Computed values

| Crystal | Case | Method | Closest bonding distance of adsorbate Cl to surface In [Å] | Closest bonding distance of adsorbate Al to surface O [Å] | Largest Δr(Al–Cl) upon adsorption [Å] |
|---|---|---|---|---|---|
| AlCl3 on the bare In2O3(111) surface, bixbyite structure | coverage 0.56 per nm², intact | r²SCAN+rVV10 | 2.71 | 1.76 | 0.234 |